Computed values

- bare cubic-phase TaN(100) with a distortion, reaction HfCl4 → HfCl3* + Cl* at a full inhibitor layer of aniline (bound by aniline → C6H6N* + ½ H2; 3.9 per nm²), less one molecule per cell,, surface cell area 1.54 nm²: r²SCAN+rVV10 (remark: not checked against measurements; its electronic state is in doubt; the ideal slab's distortion is peculiar to this cell) transition-state energy referenced to the reactants at infinite separation -2.13 eV, activation energy E$_{a}$ referenced to the adsorbed state 0.91 eV, E(adsorbed products) − E(separated reactants) -3.01 eV
- clean (110) facet of W, triisobutylaluminium adsorbed on a full inhibitor layer of (dimethylamino)trimethylsilane (bound by SiMe3(NMe2) → SiC5H14N* + ½ H2; 2.0 per nm²), less one molecule per cell,, surface cell area 1.48 nm²: transition-state theory on rev-vdW-DF2//r²SCAN+rVV10 (remark: not checked against measurements; with estimated vibrations) Arrhenius E$_{a}$ for molecular desorption at 250 °C 1.76 eV, log10(k$_{des}$/s⁻¹) for molecular desorption at 150 °C -0.3, log10(k$_{des}$/s⁻¹) for molecular desorption at 250 °C 3.8, log10(k$_{des}$/s⁻¹) for molecular desorption at 350 °C 6.5